Calculated properties

With DFT-HSE06, we obtain for the (010) surface of Be2Zn3SSe4 (Cm) (3.8 Å thin film) an electron affinity of 2.68 eV.
With DFT-HSE06, we obtain for the (010) surface of TiSi3C4 (Cm) (7.8 Å thin film) a specific surface energy of 2.28 J m-2.
With DFT-r2SCAN, we obtain for Zr2TiGaC (Cmcm) a D_calc of 6.215 g/cm^3, a mean nearest-neighbour (NN) spacing of 2.340 Å, a cell parameter a of 3.338 Å, a unit-cell parameter b of 11.66 Å, a length of lattice vector c of 8.571 Å and an average distance from Ti to its 2 nearest neighbors of 2.217 Å.
With r2SCAN+rVV10, we obtain for the (11-20) surface of CdHgTe2 (P3m1) (11.5 Å thin film) an electron affinity of 4.15 eV.
With r2SCAN+rVV10, we obtain for a neutral Pd vacancy in FeCo2PdNi4 (P-4m2) (32-atom cell) an electronic density of states near the Fermi level (within about 0.4 eV) of 0.834 states/eV per atom, a spin polarisation in the vicinity of the Fermi level of -66.74 %, a net spin magnetisation per cell of 39.63 μB and a highest spin magnetic moment among all atomic sites of 3.086 μB.
Calculations on Si on the In site (site 2 of 6) in In2NP (P3m1) (1/18 substitution) with N12 (remark: doubtful: it includes the strain energy of another functional's geometry) yield an energy of substitution of -1.51 eV.
With DFT-r2SCAN, we obtain for Tl2HfSe3 (P2_1/m) a hole eff. mass (directional harmonic avg.) of 0.306 m₀.
With WC, we obtain for the (110) surface of MgTi2Mo (P4/mmm) (11.4 Å thin film) (remark: doubtful: it includes the strain energy of another functional's geometry) a specific surface energy of 2.00 J m-2.
Calculations on Cu4Si2Te5Se (P1) with DFT-r2SCAN yield a hole eff. mass (directional harmonic avg.) of 0.256 m₀ and an energy relative to the composition-weighted average of Cu2SiSe3 and Cu2SiTe3 in their Cc forms of 20.50 meV/atom.
With DFT-r2SCAN, we obtain for RbCa2Cl5 (Immm) (remark: doubtful) a hole eff. mass (directional harmonic avg.) of 2.515 m₀.
With BLYP, we obtain for N on the P site in rocksalt indium phosphide (1/16 substitution) (remark: doubtful: it includes the strain energy of another functional's geometry) an energy of substitution of 0.78 eV.
With DFT-PBEsol, we obtain for the (010) surface of Mg2La3In4 (C2/m) (9.9 Å film) a work function Φ of 3.61 eV.
Calculations on Al2NP (Pmc2_1) with PET-OMAD-S+D3(BJ) (machine-learned potential) yield a mean atomic volume of 14.4 Å3/atom.
Calculations on Pt on the Fe site in ScFeCo2Sb2 (Pmn2_1) (1/4 substitution) with DFT-r2SCAN yield an electronic density of states near the Fermi level (within about 0.4 eV) of 0.500 states/eV per atom, a spin polarisation in the vicinity of the Fermi level of 22.98 %, a net spin magnetisation per cell of 10.52 μB and a highest spin magnetic moment among all atomic sites of 3.168 μB.
Calculations on the (11-20) surface of NiAgAl3 (R3m) (7.1 Å thin film) with DFT-r2SCAN yield a computed bandgap energy of 0.00 eV.
With DFT-r2SCAN, we obtain for the (11-20) surface of Li2BaSrSb2 (P-3m1) (4.8 Å thin film) a specific surface energy of 0.59 J m-2.
Calculations on the (110) surface of FeCoNi4 (Pmm2) (8.0 Å thin film) with DFT-PBEsol yield a magnetic moment of 1.17 μB per atom.
With DFT-PBEsol, we obtain for a neutral Nb vacancy defect in Ti2NbSn (Fm-3m) (32-atom simulation cell) an electronic density of states near the Fermi level (within about 0.4 eV) of 0.787 states/eV per atom.
Calculations on As substituting for Se (site 2 of 3) in Cs2La2SSe3 (P3m1) (8.33% As) with DFT-r2SCAN yield a net spin magnetisation per cell of 1 μB and a highest spin magnetic moment among all atomic sites of 0.559 μB.
With DFT-PBEsol, we obtain for the (100) surface of YPdBC (P4/nmm) (9.3 Å thin film) a specific surface energy of 1.97 J m-2.
With BEEF-vdW, we obtain for a neutral Y vacancy defect (12-fold site) in Y4RuIr (C2/c) (vs. pure elements, 24 atoms/cell) (remark: doubtful: it includes the strain energy of another functional's geometry) a formation energy of 2.27 eV.
Calculations on the (101) surface of La2Hf2O5Se2 (I4/mmm) (12.0 Å thin film) with DFT-r2SCAN yield a specific surface energy of 0.98 J m-2.
With optB86b-vdW, we obtain for the (110) surface of V2Al3 (P4/m) (8.5 Å film) a work function Φ of 4.20 eV.
Calculations on a neutral Al-on-Cu antisite in Ba2PdCuAl6 (R-3m) (vs. pure elements, 40 atoms/cell) with TPSS (remark: doubtful: it includes the strain energy of another functional's geometry) yield a formation energy of 0.08 eV.